Simulation summary

organosilicate glass (SiCOH) in porous form (methyl:Si = 2:3, cell formula Si27C18O45H54), reaction Si-O + H2S → Si-SH + H-O of one molecule with one Si-O bond, r(Si–O) = 1.63 Å, θ(Si–O–Si) = 151°, one bond selected for low E_product, attacked Si CN = 3 (O) + 1 (C), leaving O CN = 2 (Si); transition-state theory on r2SCAN+rVV10 (remark: not checked against measurements; the glass is a bond-switching model; rough, as the saddle's unstable mode wasn't resolved; no tunnelling or back reaction); log₁₀ A (pre-exponential factor A in s⁻¹, with zero-point correction, 900 °C) 10.6
a-SiBCN containing 8 at.% H (Si28B24N54C8H10 cell), reaction B-C + CH3OH → B-OCH3 + H-C of one molecule with one B-C bond, at one B–C bond (1.53 Å) chosen for its low-lying transition state, where the attacked B has 2 N and 1 C neighbors and the leaving C has 2 B and 2 Si, at 86°, 113° and 129° to the bond; transition-state theory on r2SCAN+rVV10 (remark: not checked against measurements; the glass is a bond-switching model; no tunnelling or back reaction); log₁₀ A (pre-exponential factor A in s⁻¹, with zero-point correction, 25 °C) 13.5; log₁₀ A (pre-exponential factor A in s⁻¹, with zero-point correction, 400 °C) 12.3; log₁₀ A (pre-exponential factor A in s⁻¹, with zero-point correction, 900 °C) 11.9
amorphous phase of GeSe, reaction Ge-Se + HF → Ge-F + H-Se of one molecule with one Ge-Se bond, cleavage of one 2.37 Å bond selected for a low-lying TS, attacked Ge coordinated to 2 Se and 2 Ge, departing Se to 2 Ge, bond angle 113° at that Se; transition-state theory on r2SCAN+rVV10 (remark: not checked against measurements; a learned potential made the glass; other bonds change too; the highest of 2 saddles; the attacked bond doesn't fully break; no tunnelling or back reaction); log₁₀ A (pre-exponential factor A in s⁻¹, with zero-point correction, 25 °C) 13.8; log10 rate coefficient (s⁻¹, molecule already at the bond, 400 °C) 9.1; log₁₀ k_eff (effective rate per bond in s⁻¹, equilibrium with 1 bar gas, 400 °C) 4.9; log₁₀ A (pre-exponential factor A in s⁻¹, with zero-point correction, 400 °C) 13.3; log10 rate coefficient (s⁻¹, molecule already at the bond, 900 °C) 10.8; log₁₀ k_eff (effective rate per bond in s⁻¹, equilibrium with 1 bar gas, 900 °C) 5.6
silicon-rich amorphous SiN:H network in which H makes up 13% of the atoms (Si52N56H16 cell), reaction Si-H + H2 → Si-H + H2 of one molecule with one Si-H bond, at one 1.5 Å bond picked for a low transition state, with the attacked Si bonded to 1 H, 1 N and 2 Si, and the leaving H to 1 Si; transition-state theory on r2SCAN+rVV10 (remark: not checked against measurements; the glass is a bond-switching model; a higher saddle may lie on the way; no tunnelling or back reaction); log₁₀ A (pre-exponential factor A in s⁻¹, with zero-point correction, 25 °C) 14.5; log10 rate coefficient (s⁻¹, molecule already at the bond, 400 °C) 6.6; log₁₀ k_eff (effective rate per bond in s⁻¹, equilibrium with 1 bar gas, 400 °C) -10.9; log₁₀ A (pre-exponential factor A in s⁻¹, with zero-point correction, 400 °C) 13.6; log10 rate coefficient (s⁻¹, molecule already at the bond, 900 °C) 9.3; log₁₀ k_eff (effective rate per bond in s⁻¹, equilibrium with 1 bar gas, 900 °C) -3.3
borophosphosilicate glass with three B and two P to 14 Si (modelled as Si28B6P4O75), reaction P=O + H2 → P(H)-OH of one molecule with one P=O bond, at one 1.46 Å bond picked for a low transition state, with the attacked P bonded to O at 1.46, O at 1.56, O at 1.57 and O at 1.58 Å, and the double bond's O to 1 P; transition-state theory on r2SCAN+rVV10 (remark: not checked against measurements; the glass is a bond-switching model; other bonds change too; the highest of 2 saddles; no tunnelling or back reaction); log₁₀ A (pre-exponential factor A in s⁻¹, with zero-point correction, 25 °C) 11.9; log10 rate coefficient (s⁻¹, molecule already at the bond, 400 °C) 2.6; log₁₀ k_eff (effective rate per bond in s⁻¹, equilibrium with 1 bar gas, 400 °C) -5.4; log₁₀ A (pre-exponential factor A in s⁻¹, with zero-point correction, 400 °C) 11.8; log10 rate coefficient (s⁻¹, molecule already at the bond, 900 °C) 6.4; log₁₀ k_eff (effective rate per bond in s⁻¹, equilibrium with 1 bar gas, 900 °C) -0.6
amorphous phase of Si4O5N2, reaction Si-N + HBr → Si-Br + H-N of one molecule with one Si-N bond, reaction at one 1.75 Å bond selected for a low product state, where the attacked Si has 2 O and 2 N ligands and the departing N binds 3 Si at 88° and 137° to that bond; transition-state theory on r2SCAN+rVV10 (remark: not checked against measurements; a learned potential made the glass; no tunnelling or back reaction); log₁₀ A (pre-exponential factor A in s⁻¹, with zero-point correction, 900 °C) 12.9